First-principles data

Q: What does HSE06 ΔSCF on r²SCAN+rVV10 geometries give for an N atom (in C8H21N3Ta; bonded to 2 H and Ta) of the adsorbed product of the step N-Ta(NtBu)(NEt2)2* + NH3 → N-Ta(NtBu)(NH2)(NEt2)* + HNEt2 (earlier: Ta(NtBu)(NEt2)3 binds at N-H and loses NEt2 as HNEt2) on β-Si3N4(0001) with 6.0 NH2 and 6.0 NH per nm² (coverage 0.67 per nm²) (remark: its lab check passed, but had no case like this; the product may have lower forms)?
A: The EB(N 1s) (adsorbate-free surface E_vac = 0, calibrated to one experimental line) is 402.56 eV and the N 1s chemical shift referenced to the substrate's own N 1s line is 2.12 eV.